Within rigid-ion Morse (force field), ZnSiO3 (R32) is found to have a B_0 of 219 GPa. Experimentally, ZnSiO3 (ilmenite) has a bulk modulus of 216 GPa (K' assumed 4, static compression XRD). Ba3Ti2S7 (I4/mmm) (at a pressure of 2 GPa) was studied in HISS, where its average volume per atom equals 23 Å³ per atom. Within SevenNet-l3i5 (machine-learned potential), ZrNbAl6 (C2/m) is found to have a G_H of 37.44 GPa, a polycrystalline Young's modulus (Hill) of 101.4 GPa, a ν_H of 0.354, a polycrystalline longitudinal sound velocity of 6.234 km s⁻¹, a transverse wave speed c_T in a polycrystalline solid of 2.961 km s⁻¹ and a θ_D from elastic constants of 387.1 K. Within r²SCAN, Sr3Hf3Sb2P4 (P-1) (lattice fixed to that of Ba3Hf3Sb2P4) is found to have an average distance from each atom to its closest neighbor of 2.825 Å and a mean distance d_avg of the 6 nearest atoms from the Sr site of 3.237 Å. Mo2O3 (R-3c) was studied in optB86b-vdW, where its mean density of states in a window of roughly ±0.2 eV centred on E_F equals 0.154 states/eV per atom. Ti6PtTe2 (P-62m) was studied in WC (remark: doubtful: it includes the strain energy of another functional's geometry), where its ΔE_f equals -0.6 eV per atom. Within r2SCAN+rVV10, Al2ZrTi (P4mm) is found to have a mean density of states in a window of roughly ±0.2 eV centred on E_F of 0.806 states/eV per atom and a mean Fermi velocity ⟨v_F⟩ of 3.340 10⁵ m/s. Ga2NAs (P-4m2) (sheared by +1.5% between the [110] and [001] axes) was studied in HSE06, where its calculated bandgap energy equals 0.6 eV. Ta3Ni (Pm-3n) was studied in EAM (force field), where its average volume per atom equals 17 Å³ per atom. Zr3TiNb2N6 (C2/m) was studied in SevenNet-0 (machine-learned potential), where its ΔE_f equals -1.5 eV per atom. GeCO2Cl (C2/m) (lattice fixed to that of PbCO2Cl) was studied in HSE06, where its calculated E_g (direct) equals 3.691 eV. Within HSE06, BeMg3Te4 (Cm) (-0.5% uniaxial strain along [010]) is found to have a calculated bandgap energy of 3.1 eV.